Computed values

Zr3AlN (#63) | DFT-r2SCAN | enthalpy of formation: -1.1 eV/atom
Ga24IrB7N32 (#1) | DFT-HSE06 | enthalpy of formation: -0.5 eV/atom
Si2As4Se (Pnma) | HSE06+D3 | enthalpy of formation: 0.0 eV/atom
Y4O4TeF2 (#166) | DFT-r2SCAN | enthalpy of formation: -3.7 eV/atom
RbMg6(BF4)F12 (#12) | DFT-PBEsol | enthalpy of formation: -3.4 eV/atom
Be2Sn3Se3S3Cl4 (#2), NSP calculation | DFT-r2SCAN | enthalpy of formation: -0.9 eV/atom
WMoO6 (#2) | DFT-r2SCAN | enthalpy of formation: -2.2 eV/atom
Mg7Co2O9 (#12) | DFT-HSE06 | enthalpy of formation: -2.5 eV/atom
YWN3 (Pna21) | DFT-r2SCAN | enthalpy of formation: -1.2 eV/atom
WNiPt (#15) | DFT-r2SCAN | enthalpy of formation: -0.2 eV/atom
Y6SnS4 (#63) | DFT-r2SCAN | enthalpy of formation: -1.9 eV/atom
Mg5Ge2Te2 (#64) | DFT-r2SCAN | enthalpy of formation: -0.5 eV/atom